Computed values

Task: estimate the HSE06 result for the (010) surface of CoNiB (space group Fdd2) (4.6 Å film) (remark: doubtful: it includes the strain energy of another functional's geometry).
Answer: surface energy 1.59 J/m2

Task: estimate the r²SCAN+SOC result for the (110) surface of TaCo (space group Cmcm) (8.5 Å film) (remark: doubtful: it includes the strain energy of another functional's geometry).
Answer: surface energy 2.79 J/m2

Task: estimate the r²SCAN result for the (110) Mn3Pt2Ni5 surface (space group Pmmm) (film thickness 6.3 Å).
Answer: surface energy 1.87 J/m2

Task: estimate the r²SCAN result for the (10-10) surface of Fe2Co3Ge (space group P-3m1) (13.8 Å film) (remark: doubtful: it includes the strain energy of another functional's geometry).
Answer: surface energy 2.62 J/m2

Q: What does r²SCAN+SOC give for the (001) BaIrIn2 surface (space group Cmcm) (film thickness 16.1 Å) (remark: doubtful: it includes the strain energy of another functional's geometry)?
A: The surface energy is 0.80 J/m2.

Task: estimate the PBEsol result for the (11-20) NaGaSi surface (space group P63/mmc) (film thickness 6.1 Å).
Answer: surface energy 0.94 J/m2

Task: estimate the r²SCAN result for the (100) MgPd2Ag6 surface (space group C2/m) (film thickness 11.5 Å).
Answer: surface energy 1.12 J/m2

Task: estimate the HSE06 result for the (001) surface of Ti5C4O (space group Immm) (15.2 Å film) (remark: doubtful: it includes the strain energy of another functional's geometry).
Answer: surface energy 3.66 J/m2

Q: What does HISS give for the (100) SnHgS2 surface (space group P-1) (film thickness 11.2 Å) (remark: doubtful: it includes the strain energy of another functional's geometry)?
A: The surface energy is 0.15 J/m2.

Task: estimate the PBEsol result for the (100) surface of NpAsS (space group P4/nmm) (3.8 Å film).
Answer: surface energy 1.08 J/m2

Task: estimate the mBEEF result for the (10-11) La2Pd6Sn surface (space group P-3m1) (film thickness 15.4 Å) (remark: doubtful: it includes the strain energy of another functional's geometry).
Answer: surface energy 1.03 J/m2

Q: What does r²SCAN+rVV10 give for the (11-20) W2MoCrN4 surface (space group P-6m2) (film thickness 5.6 Å)?
A: The surface energy is 2.69 J/m2.

Q: What does optPBE-vdW give for the (100) ThZn4 surface (space group I4/mmm) (film thickness 4.2 Å) (remark: doubtful: it includes the strain energy of another functional's geometry)?
A: The surface energy is 1.17 J/m2.

Task: estimate the HSE06 result for the (100) YFe4Si2 surface (space group P42/mnm) (film thickness 3.5 Å) (remark: doubtful: it includes the strain energy of another functional's geometry).
Answer: surface energy 1.95 J/m2

Q: What does PBEsol give for the (11-20) surface of MgCuAs (space group P3m1) (8.2 Å film)?
A: The surface energy is 0.61 J/m2.

Task: estimate the LDA result for the (010) Zr2NiSi2 surface (space group C2/m) (film thickness 3.9 Å) (remark: doubtful: it includes the strain energy of another functional's geometry).
Answer: surface energy 2.55 J/m2

Task: estimate the LDA result for the (311) Cu3Au-type Pt3Sn surface (film thickness 3.6 Å) (remark: doubtful: it includes the strain energy of another functional's geometry).
Answer: surface energy 2.01 J/m2

Task: estimate the r²SCAN+SOC result for the (100) SrMgZnGe2 surface (space group I-4m2) (film thickness 6.6 Å).
Answer: surface energy 0.96 J/m2

Q: What does MACE-MPA-0 (machine-learned potential) give for the (101) MnRh5In4 surface (space group P4/mmm) (film thickness 12.4 Å)?
A: The surface energy is 1.77 J/m2.

Task: estimate the PBEsol result for the (110) Hf4Pd surface (space group I4/mmm) (film thickness 6.8 Å).
Answer: surface energy 1.86 J/m2

Task: estimate the PBEsol result for the (100) Hg2Zn3Te5 surface (space group I-4m2) (film thickness 4.4 Å).
Answer: surface energy 0.22 J/m2

Q: What does HSE06 give for the (010) Tl2Cu2ZrS4 surface (space group C2/m) (film thickness 3.7 Å)?
A: The surface energy is 0.28 J/m2.

Task: estimate the PET-OMAD-S (machine-learned potential) result for the (010) surface of In2GaAlS6 (space group C2/c) (7.8 Å film).
Answer: surface energy 0.29 J/m2

Q: What does HSE06 give for the (11-20) RbNiBr3 surface (space group P63/mmc) (film thickness 7.2 Å) (remark: not the ground state)?
A: The surface energy is 0.11 J/m2.